Within TPSS, Si substituting for Sb (site 2 of 2) in PtBiSb in R3 (1 in 8) is found to have a density of states within about 0.4 eV of the Fermi energy of 0.310 states/eV per atom.
rock-salt InN in Fm-3m was studied in LDA, where its density of states within about 0.4 eV of the Fermi energy equals 0.035 states/eV per atom.
Within MACE-MPA-0 (machine-learned potential), orthorhombic Y2FeCo3B4 in C222, no. 21 is found to have a V/N of 12 Å³ per atom.
rhombohedral GaAl4P4As in R3m, no. 160 was studied in PET-MAD-S 1.6+D3(BJ) (machine-learned potential), where its V/N equals 21 Å³ per atom.